Relaxed structures from a DFT study of these cases:
- WF6 adsorbed on a full inhibitor layer of butanethiol (bound by BuSH → C4H9S* + ½ H2; 6.1 per nm²) on bare W(110)
- the reaction [C4H9S]* + WF6 → F* + [C4H9S]WF5* at a full inhibitor layer of butanethiol (bound by BuSH → C4H9S* + ½ H2; 6.1 per nm²) on bare W(110)
- the reaction WF6 → WF5* + F* at a full inhibitor layer of butanethiol (bound by BuSH → C4H9S* + ½ H2; 6.1 per nm²) on bare W(110)
- WF6 adsorbed on a full inhibitor layer of butanethiol (bound by BuSH → C4H9S* + ½ H2; 6.1 per nm²), less one molecule per cell, on bare W(110)
- the reaction [C4H9S]* + WF6 → F* + [C4H9S]WF5* at a full inhibitor layer of butanethiol (bound by BuSH → C4H9S* + ½ H2; 6.1 per nm²), less one molecule per cell, on bare W(110)
- the reaction WF6 → WF5* + F* at a full inhibitor layer of butanethiol (bound by BuSH → C4H9S* + ½ H2; 6.1 per nm²), less one molecule per cell, on bare W(110)

They can include metastable forms and reference structures, such as a clean host or a free molecule. Learned potentials proposed many of the starting structures, and made any amorphous part.

A slab (C32F6H72S8W85), relaxed in r2SCAN+rVV10 with the first 42 atoms held:
203
Lattice="12.9382 0 0 -5.9863 11.47 0 0 0 30" pbc="T T F"
W 3.862 0.273 6
W 11.586 0.819 6
W 6.373 1.365 6
W 1.159 1.912 6
W 8.883 2.458 6
W 3.669 3.004 6
W -1.545 3.55 6
W 6.179 4.096 6
W 0.965 4.643 6
W 8.69 5.189 6
W 3.476 5.735 6
W -1.738 6.281 6
W 5.986 6.827 6
W 0.772 7.374 6
W 8.497 7.92 6
W 3.283 8.466 6
W -1.931 9.012 6
W 5.793 9.558 6
W 0.579 10.104 6
W -4.635 10.651 6
W 3.09 11.197 6
W 0 0 8.235
W 7.724 0.546 8.235
W 2.51 1.092 8.235
W 10.235 1.639 8.235
W 5.021 2.185 8.235
W -0.193 2.731 8.235
W 7.531 3.277 8.235
W 2.317 3.823 8.235
W 10.042 4.37 8.235
W 4.828 4.916 8.235
W -0.386 5.462 8.235
W 7.338 6.008 8.235
W 2.124 6.554 8.235
W -3.09 7.101 8.235
W 4.635 7.647 8.235
W -0.579 8.193 8.235
W 7.145 8.739 8.235
W 1.931 9.285 8.235
W -3.283 9.832 8.235
W 4.441 10.378 8.235
W -0.772 10.924 8.235
W 3.674 3 10.443
W 8.696 5.183 10.439
W -1.746 6.299 10.445
W 8.475 7.916 10.435
W 3.282 8.446 10.45
W -4.623 10.651 10.446
W 3.871 0.275 10.468
W 11.592 0.813 10.468
W 6.379 1.356 10.497
W 1.164 1.912 10.487
W 8.877 2.459 10.499
W -1.541 3.553 10.488
W 6.172 4.089 10.47
W 0.966 4.645 10.48
W 3.465 5.719 10.479
W 5.98 6.812 10.462
W 0.771 7.361 10.509
W -1.92 9.015 10.461
W 5.801 9.569 10.478
W 0.583 10.117 10.471
W 3.096 11.205 10.512
W 2.506 1.1 12.616
W -0.218 2.706 12.612
W 10.072 4.423 12.596
W 4.8 4.925 12.621
W 7.341 5.965 12.647
W -3.109 7.12 12.621
W -0.543 8.252 12.638
W 7.148 8.717 12.605
W -3.348 9.802 12.585
W 4.419 10.282 12.62
W 7.73 0.4 12.742
W 4.922 2.161 12.67
W 7.57 3.339 12.691
W 2.302 3.823 12.739
W 2.137 6.609 12.697
W 4.646 7.614 12.653
W -0.786 10.937 12.715
W 6.948 11.443 12.745
W 10.289 1.655 12.799
W -0.416 5.492 12.794
W 1.96 9.274 12.762
F 6.548 2.174 14.079
S 9.253 3.163 14.439
S -1.561 6.932 14.411
S 11.234 0.165 14.457
S 4.073 3.531 14.527
S 0.605 4.082 14.467
S 6.353 7.226 14.464
S -4.161 11.091 14.489
F 8.154 0.419 14.707
F -1.155 10.486 14.701
S 1.813 7.877 14.834
W 0.871 10.293 15.139
H 3.671 0.767 15.558
H 8.272 8.168 15.571
H 6.036 4.249 15.708
H 3.77 6.916 15.789
C 2.683 0.477 15.918
C 7.216 8.136 15.857
H 6.823 9.155 15.86
C 4.983 4.236 16.004
H 3.789 8.675 16.003
F 6.195 0.388 16.074
H -0.14 0.724 16.139
H 2.098 1.375 16.12
H 2.144 4.762 16.149
H 4.644 5.269 16.105
C 3.177 7.778 16.09
C 11.711 0.652 16.188
C 1.068 4.595 16.207
C -1.514 7.193 16.223
H 11.3 1.656 16.295
C 9.143 3.312 16.294
H 0.575 5.557 16.338
H 8.612 4.256 16.439
H -2.006 8.155 16.368
F 2.31 10.269 16.409
H 7.422 2.065 16.543
H -0.462 7.333 16.465
F -0.071 9.371 16.55
H 8.917 1.21 16.619
H 10.17 3.432 16.644
H -1.695 5.131 16.727
H -2.782 10.052 16.728
H 9.727 6.015 16.792
C 8.439 2.139 16.928
C -2.144 6.085 17.02
H 1.178 2.643 17.107
H 7.358 6.384 17.083
H 5.636 10.192 17.142
C -3.211 10.992 17.089
H 5.245 2.462 17.18
C 6.982 7.412 17.165
H 3.659 3.19 17.339
H -0.371 3.432 17.316
C 4.728 3.423 17.255
C 0.709 3.612 17.3
H 5.906 7.33 17.35
H 4.178 11.144 17.322
C 5.268 11.21 17.304
C 2.539 7.63 17.467
H 1.645 8.257 17.514
H -4.214 10.762 17.471
H 2.206 6.596 17.61
H 4.641 0.297 17.769
H -4.213 8.217 18.133
C 3.667 0.057 18.204
C 7.655 8.113 18.341
H 6.231 4.461 18.395
H 3.836 9.032 18.427
H 7.268 9.135 18.419
C 8.417 2.188 18.454
C 5.175 4.188 18.499
H 4.626 5.137 18.548
C -1.935 6.309 18.517
H -0.05 0.285 18.601
C 11.791 0.28 18.631
H 6.712 0.862 18.644
H 3.25 0.991 18.6
H 2.234 4.39 18.604
C 3.447 8.03 18.623
H 8.247 0.038 18.695
H 11.491 1.33 18.728
C 1.172 4.126 18.665
H -0.877 6.531 18.7
H 4.312 7.361 18.682
H 9.44 2.26 18.842
H 7.899 3.09 18.8
H -2.481 7.204 18.833
H 0.645 5.055 18.901
H -1.629 9.621 18.941
C 7.734 0.946 19.019
H -1.792 4.223 19.08
H 9.516 4.873 19.169
C -2.371 5.111 19.345
C -2.137 10.511 19.324
H 1.503 2.185 19.577
H 7.828 6.36 19.607
C 7.44 7.381 19.658
H -3.099 10.204 19.747
H 5.504 2.456 19.763
C 0.965 3.114 19.784
C 4.963 3.404 19.787
H 5.63 9.927 19.803
H -0.09 2.862 19.905
H 3.905 3.173 19.934
H 6.376 7.314 19.9
H 1.854 8.706 19.919
H 4.236 10.999 19.929
C 5.325 10.975 19.851
C 2.7 8.015 19.951
H 7.708 0.963 20.111
H -1.527 10.916 20.135
H 2.305 7.017 20.166
H -2.241 5.288 20.415
H 7.941 7.887 20.486
H 1.325 3.504 20.738
H 5.306 3.967 20.657
H 3.345 8.304 20.784
H 5.738 11.399 20.769

A slab (C28FH63S7W84), relaxed in r2SCAN+rVV10 with the first 42 atoms held:
183
Lattice="12.9382 0 0 -5.9863 11.47 0 0 0 30" pbc="T T F"
W 3.862 0.273 6
W 11.586 0.819 6
W 6.373 1.365 6
W 1.159 1.912 6
W 8.883 2.458 6
W 3.669 3.004 6
W -1.545 3.55 6
W 6.179 4.096 6
W 0.965 4.643 6
W 8.69 5.189 6
W 3.476 5.735 6
W -1.738 6.281 6
W 5.986 6.827 6
W 0.772 7.374 6
W 8.497 7.92 6
W 3.283 8.466 6
W -1.931 9.012 6
W 5.793 9.558 6
W 0.579 10.104 6
W -4.635 10.651 6
W 3.09 11.197 6
W 0 0 8.235
W 7.724 0.546 8.235
W 2.51 1.092 8.235
W 10.235 1.639 8.235
W 5.021 2.185 8.235
W -0.193 2.731 8.235
W 7.531 3.277 8.235
W 2.317 3.823 8.235
W 10.042 4.37 8.235
W 4.828 4.916 8.235
W -0.386 5.462 8.235
W 7.338 6.008 8.235
W 2.124 6.554 8.235
W -3.09 7.101 8.235
W 4.635 7.647 8.235
W -0.579 8.193 8.235
W 7.145 8.739 8.235
W 1.931 9.285 8.235
W -3.283 9.832 8.235
W 4.441 10.378 8.235
W -0.772 10.924 8.235
W 8.686 5.191 10.448
W 3.863 0.272 10.466
W 11.591 0.806 10.471
W 6.391 1.367 10.479
W 1.171 1.92 10.476
W 8.882 2.472 10.493
W 3.68 2.992 10.469
W -1.54 3.55 10.483
W 6.172 4.092 10.474
W 0.96 4.625 10.47
W 3.471 5.728 10.493
W -1.743 6.299 10.457
W 5.98 6.818 10.471
W 0.765 7.345 10.492
W 8.485 7.922 10.462
W 3.275 8.462 10.455
W -1.932 9.002 10.457
W 5.785 9.546 10.475
W 0.575 10.1 10.458
W -4.628 10.655 10.456
W 3.099 11.216 10.498
W 7.68 0.45 12.63
W -0.218 2.679 12.598
W 10.082 4.432 12.578
W 4.814 4.916 12.644
W 2.165 6.608 12.608
W -3.095 7.12 12.642
W 7.147 8.747 12.605
W 1.928 9.294 12.636
W -0.807 10.882 12.596
W 6.916 11.453 12.639
W 2.515 1.066 12.683
W 4.963 2.132 12.701
W 7.555 3.324 12.701
W 2.326 3.814 12.733
W 7.327 5.97 12.662
W 4.626 7.632 12.709
W -0.532 8.259 12.672
W -3.323 9.834 12.674
W 4.379 10.319 12.666
W 10.228 1.635 12.83
W -0.391 5.497 12.816
F 6.732 1.882 14.109
S 9.254 3.193 14.423
S 0.597 3.989 14.421
S -1.476 6.963 14.438
S 11.293 0.148 14.463
S 6.396 7.281 14.485
S 4.072 3.471 14.562
S -3.76 11.145 14.704
H 8.326 8.095 15.648
H -1.498 10.899 15.582
H 6.02 4.395 15.674
C 7.265 8.135 15.914
H 4.451 9.185 15.867
H 6.953 9.181 15.914
C 4.966 4.353 15.966
H 4.573 5.373 15.983
C -2.407 11.378 15.963
H 3.762 0.982 16.053
H 3.13 10.291 16.106
H 8.507 1.123 16.224
C 0.895 3.927 16.249
C -1.138 7.212 16.239
H 0.825 1.78 16.303
C 9.187 3.158 16.269
H -0.055 7.099 16.348
C 5.068 11.2 16.263
H 1.975 4.044 16.352
H 7.244 2.289 16.514
H -1.41 8.248 16.458
C 4.128 10.035 16.48
H 10.221 3.026 16.601
H 8.844 4.151 16.572
H 6.08 10.993 16.621
H 10.705 0.647 16.741
H -0.689 2.564 16.706
H 0.397 4.8 16.676
H -1.734 5.202 16.659
C 8.281 2.05 16.765
C 0.396 2.629 16.849
H -3.002 6.383 16.887
C -1.931 6.208 17.049
H 7.234 6.369 17.128
H -3.073 9.704 17.129
H 5.11 2.591 17.19
C 6.951 7.425 17.213
C 4.748 3.622 17.277
C -2.89 10.776 17.269
H 5.867 7.435 17.38
H 3.675 3.55 17.489
H 3.412 7.588 17.532
H -3.868 11.21 17.515
H 2.09 8.708 17.835
C 4.056 9.617 17.946
C 3.105 8.442 18.144
H -0.972 10.538 18.218
H 1.659 11.261 18.191
C 8.419 1.813 18.265
C 0.73 2.536 18.338
H 6.52 4.332 18.267
H 8.741 7.931 18.292
H 5.06 9.35 18.296
C 5.438 4.318 18.446
C 7.659 8.049 18.412
H 7.478 9.131 18.422
C -1.943 10.993 18.441
H 9.457 1.542 18.497
H 1.814 2.423 18.456
H 5.124 5.367 18.475
C -1.616 6.249 18.539
H 0.25 0.429 18.568
H 4.227 0.598 18.552
H 6.438 1.009 18.562
H 3.738 10.464 18.563
C 7.474 0.72 18.74
H -0.539 6.107 18.687
H 8.222 2.743 18.811
H 0.466 3.481 18.831
H -1.846 7.245 18.934
C 0.012 1.388 19.035
H 11.866 1.517 18.981
H -2.129 4.185 18.96
H 9.471 5.313 19.165
H 3.068 8.12 19.187
C -2.391 5.188 19.309
C 7.214 7.441 19.736
H -2.661 9.358 19.674
C -2.496 10.436 19.747
H 7.588 0.511 19.806
H 5.475 2.618 19.801
C 5.14 3.658 19.786
H 7.382 6.361 19.75
H 6.145 7.606 19.9
H 4.066 3.661 19.989
H -3.458 10.897 19.989
H 0.289 1.324 20.089
H -2.188 5.234 20.381
H 5.636 4.179 20.607
H 7.754 7.876 20.579
H -1.817 10.614 20.583
